First-principles data

Q: What does r2SCAN+rVV10 give for trigonal SbTe2 (space group P-3m1)?
A: The calculated energy band gap is 0.00 eV.

Task: estimate the DFT (r2SCAN) result for Fe8GaGe2 (space group Immm).
Answer: compression modulus 130 GPa

Task: estimate the DFT (r2SCAN) result for Ba3SrTa2Mo2O12 (space group Pn-3m).
Answer: mass density 7.59 g/cm3, formation energy with respect to competing phases 8 meV/atom and atomisation energy per atom 6.44 eV/atom

Task: estimate the DFT (r2SCAN) result for orthorhombic Pd2TaGe3 (space group Pmn2_1).
Answer: E_form -0.19 eV/atom

Task: estimate the DFT (r2SCAN) result for monoclinic CuMg17C18N36 (space group C2/m).
Answer: maximum local magnetic moment 0.61 Bohr magnetons, saturation magnetic polarisation Js 0.01 T and lowest energy among non-FM spin configurations, referenced to FM 2 meV per magnetic atom

Q: What does DFT (r2SCAN) give for orthorhombic NbLuO3 (space group Pbca)?
A: The mass density is 8.51 g/cm3, the formation energy with respect to competing phases is -38 meV/atom and the atomisation energy per atom is 7.14 eV/atom.

Task: estimate the r2SCAN+rVV10 result for monoclinic Ge2MoS7 (space group C2).
Answer: mass density 3.40 g/cm3, formation energy with respect to competing phases 80 meV/atom and atomisation energy per atom 4.02 eV/atom

Task: estimate the DFT (r2SCAN) result for monoclinic MgCa2O3 (space group P2/m).
Answer: cell volume per atom 13.2 A^3/atom

Q: What does DFT (r2SCAN) give for Mg2BeSiBPN6 (space group P1)?
A: The cell volume per atom is 8.9 A^3/atom.

Q: What does DFT (r2SCAN) give for monoclinic NbLi5O4 (space group P2_1/m)?
A: The E_form is -2.18 eV/atom.

Task: estimate the DFT (r2SCAN) result for CoNi8 (space group Cmcm).
Answer: mass density 9.18 g/cm3, formation energy with respect to competing phases 43 meV/atom, atomisation energy per atom 4.62 eV/atom and total density of states (TDOS) at EF 1.10 per eV per atom

Q: What does DFT (r2SCAN) give for orthorhombic RhTlO3 (space group Pnma)?
A: The cell volume per atom is 11.7 A^3/atom.

Task: estimate the r2SCAN+U result for Ba2Sr6Ti5Re3O24 (space group P4/mmm).
Answer: calculated energy band gap 0.00 eV

Q: What does DFT (r2SCAN) give for a (10-11)-oriented surface of rhombohedral Ga4Ru6Mn2Mo3Sc (space group R-3m)?
A: The γ_surf is 2.28 J/m2.

Task: estimate the r2SCAN+U result for hexagonal MnCa2SrAsF5 (space group P6_3mc).
Answer: compression modulus 68 GPa

Task: estimate the DFT (r2SCAN) result for a (10-10)-oriented surface of trigonal Ni2Li7N3 (space group P-3m1).
Answer: VBM depth below vacuum 2.42 eV